ordered Sn0.375Ge0.625Se [#1] by sX-LDA -> calculated direct band gap 1.175 eV